{"compound": "a single Cu adatom on two layers of pseudomorphic Pd on Mo(110)", "method": "DFT (PBEsol)", "remark": "not checked against measurements; the adatom is partly embedded, or the surface buckles under it; probably depends on the cell's size; the added element's arrangement is assumed", "hopping barrier along the easiest diffusion direction [eV]": 0.541, "activation energy for adatom exchange with a surface atom [eV]": 0.935}